With r2SCANh, we obtain for Mn11GaGe11O33(BO3) (#1) a calculated band gap of 2.2 eV.